Calculated properties

r2SCAN+rVV10 predicts that the reaction O-Ta(NMe2)4* + H2S → O-Ta(NMe2)3(SH)* + HNMe2 (co-reactant's ligand exchange; following O-H* + Ta(NMe2)5 → O-Ta(NMe2)4* + HNMe2; the grafted Ta is bonded to one O of the surface) on SiO2(101) (α-cristobalite, 4.9 single silanols/nm²) (lateral cell size 1.63 nm²) has a highest occupied level of the slab (before the step, relative to vacuum) of -5.08 eV, a lowest unoccupied level of the slab (before the step, relative to vacuum) of -1.26 eV and a change in the cell's outward dipole (at the transition state, from the surface before the step) of 0.04 e Å.